Relaxed structures from a DFT study of the solute Pt on the (111) surface of Cu (Fm-3m); unreconstructed, with the B step (close-packed, with a triangular microfacet), on the vicinal (332) surface with terraces 11.7 Å wide, one Pt per 7.6 Å of step

They can include metastable forms, forms that only their symmetry keeps from distorting, and reference structures, such as a clean host or a free molecule. Many lattices were held, and may come from another functional.

A slab (80 Cu and 1 Pt atoms), relaxed in PBEsol with the first 39 atoms held:
81
Lattice="7.5721 0 0 0 11.8387 0 0 0 23.9" pbc="T T F"
Cu 1.262 7.534 5.503
Cu 3.786 7.534 5.503
Cu 6.31 7.534 5.503
Cu 0 9.686 5.884
Cu 2.524 9.686 5.884
Cu 5.048 9.686 5.884
Cu 1.262 0 6.264
Cu 3.786 0 6.264
Cu 6.31 0 6.264
Cu 0 2.152 6.645
Cu 2.524 2.152 6.645
Cu 5.048 2.152 6.645
Cu 1.262 4.305 7.025
Cu 3.786 4.305 7.025
Cu 6.31 4.305 7.025
Cu 0 6.457 7.406
Cu 2.524 6.457 7.406
Cu 5.048 6.457 7.406
Cu 1.262 8.61 7.786
Cu 3.786 8.61 7.786
Cu 6.31 8.61 7.786
Cu 0 10.762 8.167
Cu 2.524 10.762 8.167
Cu 5.048 10.762 8.167
Cu 1.262 1.076 8.547
Cu 3.786 1.076 8.547
Cu 6.31 1.076 8.547
Cu 0 3.229 8.928
Cu 2.524 3.229 8.928
Cu 5.048 3.229 8.928
Cu 1.262 5.381 9.308
Cu 3.786 5.381 9.308
Cu 6.31 5.381 9.308
Cu 0 7.534 9.689
Cu 2.524 7.534 9.689
Cu 5.048 7.534 9.689
Cu 1.262 9.686 10.069
Cu 3.786 9.686 10.069
Cu 6.31 9.686 10.069
Cu 0 0.003 10.429
Cu 2.525 11.836 10.435
Cu 5.047 11.836 10.435
Cu 1.261 2.155 10.805
Cu 3.786 2.155 10.804
Cu 6.311 2.155 10.805
Cu 0 4.314 11.182
Cu 2.524 4.313 11.181
Cu 5.048 4.313 11.181
Cu 1.264 6.45 11.585
Cu 6.308 6.45 11.585
Cu 3.786 6.455 11.58
Cu 0 8.578 11.95
Cu 2.523 8.592 11.97
Cu 5.049 8.592 11.97
Cu 3.786 10.75 12.335
Cu 1.275 10.77 12.315
Cu 6.297 10.77 12.315
Cu 0 1.08 12.697
Cu 2.523 1.078 12.692
Cu 5.049 1.078 12.692
Cu 3.786 3.245 13.048
Cu 1.263 3.246 13.05
Cu 6.309 3.246 13.05
Cu 0 5.428 13.5
Cu 2.529 5.432 13.501
Cu 5.043 5.432 13.501
Cu 1.276 7.522 13.917
Cu 6.296 7.522 13.917
Cu 3.786 7.555 13.882
Cu 2.548 9.698 14.249
Cu 5.024 9.698 14.249
Pt 0 9.695 14.259
Cu 1.278 0.021 14.612
Cu 3.786 0.007 14.584
Cu 6.294 0.021 14.612
Cu 0 2.139 14.944
Cu 2.525 2.14 14.942
Cu 5.047 2.14 14.942
Cu 3.786 4.249 15.25
Cu 1.264 4.25 15.246
Cu 6.308 4.25 15.246

A slab (80 Cu and 1 Pt atoms), relaxed in PBEsol with the first 39 atoms held:
81
Lattice="7.5721 0 0 0 11.8387 0 0 0 23.9" pbc="T T F"
Cu 1.262 7.534 5.503
Cu 3.786 7.534 5.503
Cu 6.31 7.534 5.503
Cu 0 9.686 5.884
Cu 2.524 9.686 5.884
Cu 5.048 9.686 5.884
Cu 1.262 0 6.264
Cu 3.786 0 6.264
Cu 6.31 0 6.264
Cu 0 2.152 6.645
Cu 2.524 2.152 6.645
Cu 5.048 2.152 6.645
Cu 1.262 4.305 7.025
Cu 3.786 4.305 7.025
Cu 6.31 4.305 7.025
Cu 0 6.457 7.406
Cu 2.524 6.457 7.406
Cu 5.048 6.457 7.406
Cu 1.262 8.61 7.786
Cu 3.786 8.61 7.786
Cu 6.31 8.61 7.786
Cu 0 10.762 8.167
Cu 2.524 10.762 8.167
Cu 5.048 10.762 8.167
Cu 1.262 1.076 8.547
Cu 3.786 1.076 8.547
Cu 6.31 1.076 8.547
Cu 0 3.229 8.928
Cu 2.524 3.229 8.928
Cu 5.048 3.229 8.928
Cu 1.262 5.381 9.308
Cu 3.786 5.381 9.308
Cu 6.31 5.381 9.308
Cu 0 7.534 9.689
Cu 2.524 7.534 9.689
Cu 5.048 7.534 9.689
Cu 1.262 9.686 10.069
Cu 3.786 9.686 10.069
Cu 6.31 9.686 10.069
Cu 0 -0.001 10.432
Cu 2.523 0 10.432
Cu 5.049 0 10.432
Cu 1.264 2.154 10.805
Cu 3.786 2.161 10.809
Cu 6.308 2.154 10.805
Cu 0 4.308 11.184
Cu 2.527 4.316 11.191
Cu 5.045 4.316 11.191
Cu 1.277 6.469 11.574
Cu 3.786 6.454 11.593
Cu 6.295 6.469 11.574
Cu 0 8.605 11.965
Cu 2.524 8.605 11.962
Cu 5.048 8.605 11.962
Cu 1.263 10.758 12.324
Cu 3.786 10.76 12.319
Cu 6.309 10.758 12.324
Cu 0 1.072 12.692
Cu 2.527 1.075 12.693
Cu 5.045 1.075 12.693
Cu 1.275 3.222 13.068
Cu 3.786 3.247 13.068
Cu 6.297 3.222 13.068
Cu 2.553 5.447 13.546
Cu 5.019 5.447 13.546
Pt 0 5.454 13.573
Cu 1.279 7.612 13.908
Cu 3.786 7.59 13.882
Cu 6.293 7.612 13.908
Cu 0 9.72 14.226
Cu 2.527 9.72 14.223
Cu 5.045 9.72 14.223
Cu 1.262 11.834 14.584
Cu 3.786 11.832 14.584
Cu 6.31 11.834 14.584
Cu 0 2.1 14.964
Cu 2.528 2.1 14.961
Cu 5.044 2.1 14.961
Cu 1.291 4.185 15.316
Cu 3.786 4.198 15.285
Cu 6.281 4.185 15.316

A slab (80 Cu and 1 Pt atoms), relaxed in PBEsol with the first 39 atoms held:
81
Lattice="7.5721 0 0 0 11.8387 0 0 0 23.9" pbc="T T F"
Cu 1.262 7.534 5.503
Cu 3.786 7.534 5.503
Cu 6.31 7.534 5.503
Cu 0 9.686 5.884
Cu 2.524 9.686 5.884
Cu 5.048 9.686 5.884
Cu 1.262 0 6.264
Cu 3.786 0 6.264
Cu 6.31 0 6.264
Cu 0 2.152 6.645
Cu 2.524 2.152 6.645
Cu 5.048 2.152 6.645
Cu 1.262 4.305 7.025
Cu 3.786 4.305 7.025
Cu 6.31 4.305 7.025
Cu 0 6.457 7.406
Cu 2.524 6.457 7.406
Cu 5.048 6.457 7.406
Cu 1.262 8.61 7.786
Cu 3.786 8.61 7.786
Cu 6.31 8.61 7.786
Cu 0 10.762 8.167
Cu 2.524 10.762 8.167
Cu 5.048 10.762 8.167
Cu 1.262 1.076 8.547
Cu 3.786 1.076 8.547
Cu 6.31 1.076 8.547
Cu 0 3.229 8.928
Cu 2.524 3.229 8.928
Cu 5.048 3.229 8.928
Cu 1.262 5.381 9.308
Cu 3.786 5.381 9.308
Cu 6.31 5.381 9.308
Cu 0 7.534 9.689
Cu 2.524 7.534 9.689
Cu 5.048 7.534 9.689
Cu 1.262 9.686 10.069
Cu 3.786 9.686 10.069
Cu 6.31 9.686 10.069
Cu 0.001 -0.001 10.434
Cu 2.523 -0.001 10.434
Cu 5.048 11.837 10.433
Cu 1.262 2.158 10.809
Cu 3.786 2.156 10.806
Cu 6.31 2.156 10.806
Cu 2.527 4.315 11.183
Cu 5.048 4.314 11.183
Cu 7.569 4.315 11.183
Cu 1.262 6.456 11.579
Cu 3.786 6.452 11.583
Cu 6.31 6.452 11.583
Cu 0.001 8.595 11.963
Cu 2.523 8.595 11.963
Cu 5.048 8.594 11.961
Cu 1.262 10.755 12.324
Cu 3.787 10.753 12.322
Cu 6.309 10.753 12.322
Cu 2.526 1.077 12.693
Cu 5.048 1.076 12.688
Cu 7.57 1.077 12.693
Cu 1.262 3.24 13.041
Cu 3.79 3.251 13.058
Cu 6.306 3.251 13.058
Cu 5.048 5.441 13.511
Cu 2.537 5.461 13.498
Cu 7.559 5.461 13.498
Cu 1.262 7.572 13.886
Cu 3.789 7.571 13.879
Cu 6.307 7.571 13.879
Cu 2.525 9.701 14.221
Cu 5.048 9.702 14.221
Cu 7.571 9.701 14.221
Cu 1.262 11.825 14.576
Cu 3.786 11.832 14.575
Cu 6.31 11.832 14.575
Cu 5.048 2.128 14.934
Cu 2.535 2.102 14.958
Cu 7.561 2.102 14.958
Pt 1.262 4.255 15.32
Cu 3.803 4.254 15.275
Cu 6.293 4.254 15.275

A slab (81 Cu and 1 Pt atoms), relaxed in PBEsol with the first 39 atoms held:
82
Lattice="7.5721 0 0 0 11.8387 0 0 0 23.9" pbc="T T F"
Cu 1.262 7.534 5.503
Cu 3.786 7.534 5.503
Cu 6.31 7.534 5.503
Cu 0 9.686 5.884
Cu 2.524 9.686 5.884
Cu 5.048 9.686 5.884
Cu 1.262 0 6.264
Cu 3.786 0 6.264
Cu 6.31 0 6.264
Cu 0 2.152 6.645
Cu 2.524 2.152 6.645
Cu 5.048 2.152 6.645
Cu 1.262 4.305 7.025
Cu 3.786 4.305 7.025
Cu 6.31 4.305 7.025
Cu 0 6.457 7.406
Cu 2.524 6.457 7.406
Cu 5.048 6.457 7.406
Cu 1.262 8.61 7.786
Cu 3.786 8.61 7.786
Cu 6.31 8.61 7.786
Cu 0 10.762 8.167
Cu 2.524 10.762 8.167
Cu 5.048 10.762 8.167
Cu 1.262 1.076 8.547
Cu 3.786 1.076 8.547
Cu 6.31 1.076 8.547
Cu 0 3.229 8.928
Cu 2.524 3.229 8.928
Cu 5.048 3.229 8.928
Cu 1.262 5.381 9.308
Cu 3.786 5.381 9.308
Cu 6.31 5.381 9.308
Cu 0 7.534 9.689
Cu 2.524 7.534 9.689
Cu 5.048 7.534 9.689
Cu 1.262 9.686 10.069
Cu 3.786 9.686 10.069
Cu 6.31 9.686 10.069
Cu 0 11.834 10.438
Cu 2.524 11.833 10.439
Cu 5.048 11.834 10.438
Cu 1.262 2.151 10.805
Cu 3.786 2.151 10.805
Cu 6.31 2.157 10.811
Cu 0.002 4.313 11.189
Cu 2.524 4.307 11.182
Cu 5.046 4.313 11.189
Cu 1.255 6.461 11.572
Cu 3.793 6.461 11.572
Cu 6.31 6.454 11.591
Cu 0.005 8.597 11.966
Cu 2.524 8.598 11.964
Cu 5.043 8.597 11.966
Cu 1.266 10.75 12.336
Cu 3.782 10.75 12.336
Cu 6.31 10.753 12.327
Cu 2.524 1.074 12.694
Cu 5.05 1.075 12.692
Cu 7.571 1.075 12.692
Cu 1.256 3.238 13.061
Cu 3.792 3.238 13.061
Cu 6.31 3.253 13.061
Cu 2.524 5.386 13.409
Cu 5.054 5.441 13.514
Cu 7.567 5.441 13.514
Cu 1.233 7.592 13.899
Cu 3.815 7.592 13.899
Cu 6.31 7.578 13.872
Cu 5.053 9.719 14.232
Cu 7.567 9.719 14.232
Cu 2.524 9.702 14.259
Cu 1.263 0.005 14.584
Cu 3.785 0.005 14.584
Cu 6.31 0.009 14.58
Cu 0.007 2.138 14.94
Cu 2.524 2.135 14.943
Cu 5.041 2.138 14.94
Cu 6.31 4.238 15.262
Cu 1.252 4.253 15.309
Cu 3.796 4.253 15.309
Pt 2.524 6.378 15.65

A slab (81 Cu and 1 Pt atoms), relaxed in PBEsol with the first 39 atoms held:
82
Lattice="7.5721 0 0 0 11.8387 0 0 0 23.9" pbc="T T F"
Cu 1.262 7.534 5.503
Cu 3.786 7.534 5.503
Cu 6.31 7.534 5.503
Cu 0 9.686 5.884
Cu 2.524 9.686 5.884
Cu 5.048 9.686 5.884
Cu 1.262 0 6.264
Cu 3.786 0 6.264
Cu 6.31 0 6.264
Cu 0 2.152 6.645
Cu 2.524 2.152 6.645
Cu 5.048 2.152 6.645
Cu 1.262 4.305 7.025
Cu 3.786 4.305 7.025
Cu 6.31 4.305 7.025
Cu 0 6.457 7.406
Cu 2.524 6.457 7.406
Cu 5.048 6.457 7.406
Cu 1.262 8.61 7.786
Cu 3.786 8.61 7.786
Cu 6.31 8.61 7.786
Cu 0 10.762 8.167
Cu 2.524 10.762 8.167
Cu 5.048 10.762 8.167
Cu 1.262 1.076 8.547
Cu 3.786 1.076 8.547
Cu 6.31 1.076 8.547
Cu 0 3.229 8.928
Cu 2.524 3.229 8.928
Cu 5.048 3.229 8.928
Cu 1.262 5.381 9.308
Cu 3.786 5.381 9.308
Cu 6.31 5.381 9.308
Cu 0 7.534 9.689
Cu 2.524 7.534 9.689
Cu 5.048 7.534 9.689
Cu 1.262 9.686 10.069
Cu 3.786 9.686 10.069
Cu 6.31 9.686 10.069
Cu 0 0.002 10.43
Cu 2.524 0.002 10.43
Cu 5.048 11.836 10.441
Cu 3.788 2.147 10.815
Cu 6.308 2.147 10.815
Cu 1.262 2.155 10.803
Cu 0.002 4.311 11.186
Cu 2.522 4.311 11.186
Cu 5.048 4.309 11.18
Cu 3.785 6.447 11.575
Cu 6.311 6.447 11.575
Cu 1.262 6.461 11.598
Cu 0.002 8.594 11.967
Cu 2.522 8.594 11.967
Cu 5.048 8.594 11.965
Cu 1.262 10.758 12.32
Cu 3.782 10.758 12.326
Cu 6.314 10.758 12.326
Cu 0.003 1.071 12.701
Cu 2.521 1.071 12.701
Cu 5.048 1.058 12.726
Cu 3.789 3.244 13.05
Cu 6.307 3.244 13.05
Cu 1.262 3.244 13.054
Cu 0.003 5.44 13.501
Cu 2.521 5.44 13.501
Cu 5.048 5.428 13.492
Cu 3.795 7.535 13.868
Cu 6.301 7.535 13.868
Cu 1.262 7.563 13.942
Cu 2.584 9.668 14.206
Cu 5.048 9.691 14.204
Cu 7.512 9.668 14.206
Cu 1.262 0.061 14.609
Cu 3.781 11.828 14.627
Cu 6.315 11.828 14.627
Cu 2.53 2.156 14.941
Cu 7.566 2.156 14.941
Cu 5.048 2.13 14.953
Cu 3.789 4.254 15.245
Cu 6.307 4.254 15.245
Cu 1.262 4.264 15.252
Pt 1.262 10.061 16.17

A slab (81 Cu and 1 Pt atoms), relaxed in PBEsol with the first 39 atoms held:
82
Lattice="7.5721 0 0 0 11.8387 0 0 0 23.9" pbc="T T F"
Cu 1.262 7.534 5.503
Cu 3.786 7.534 5.503
Cu 6.31 7.534 5.503
Cu 0 9.686 5.884
Cu 2.524 9.686 5.884
Cu 5.048 9.686 5.884
Cu 1.262 0 6.264
Cu 3.786 0 6.264
Cu 6.31 0 6.264
Cu 0 2.152 6.645
Cu 2.524 2.152 6.645
Cu 5.048 2.152 6.645
Cu 1.262 4.305 7.025
Cu 3.786 4.305 7.025
Cu 6.31 4.305 7.025
Cu 0 6.457 7.406
Cu 2.524 6.457 7.406
Cu 5.048 6.457 7.406
Cu 1.262 8.61 7.786
Cu 3.786 8.61 7.786
Cu 6.31 8.61 7.786
Cu 0 10.762 8.167
Cu 2.524 10.762 8.167
Cu 5.048 10.762 8.167
Cu 1.262 1.076 8.547
Cu 3.786 1.076 8.547
Cu 6.31 1.076 8.547
Cu 0 3.229 8.928
Cu 2.524 3.229 8.928
Cu 5.048 3.229 8.928
Cu 1.262 5.381 9.308
Cu 3.786 5.381 9.308
Cu 6.31 5.381 9.308
Cu 0 7.534 9.689
Cu 2.524 7.534 9.689
Cu 5.048 7.534 9.689
Cu 1.262 9.686 10.069
Cu 3.786 9.686 10.069
Cu 6.31 9.686 10.069
Cu 0 -0.001 10.432
Cu 2.529 11.834 10.437
Cu 5.043 11.834 10.437
Cu 1.262 2.154 10.802
Cu 3.786 2.15 10.807
Cu 6.31 2.154 10.802
Cu 0 4.306 11.187
Cu 2.522 4.308 11.188
Cu 5.05 4.308 11.188
Cu 1.263 6.447 11.576
Cu 6.309 6.447 11.576
Cu 3.786 6.454 11.58
Cu 0 8.595 11.96
Cu 2.519 8.6 11.975
Cu 5.053 8.6 11.975
Cu 1.263 10.756 12.326
Cu 6.309 10.756 12.326
Cu 3.786 10.745 12.357
Cu 0 1.073 12.691
Cu 2.521 1.075 12.691
Cu 5.051 1.075 12.691
Cu 1.257 3.231 13.062
Cu 3.786 3.25 13.051
Cu 6.316 3.231 13.062
Cu 0 5.424 13.493
Cu 2.525 5.434 13.499
Cu 5.047 5.434 13.499
Cu 1.27 7.53 13.866
Cu 6.302 7.53 13.866
Cu 3.786 7.56 13.881
Cu 0 9.621 14.194
Cu 2.515 9.692 14.265
Cu 5.057 9.692 14.265
Cu 1.325 0.038 14.59
Cu 3.786 0.012 14.579
Cu 6.247 0.038 14.59
Cu 2.534 2.159 14.944
Cu 5.038 2.159 14.944
Cu 0 2.114 14.988
Cu 1.259 4.249 15.249
Cu 6.313 4.249 15.249
Cu 3.786 4.264 15.253
Pt 0 10.8 16.281
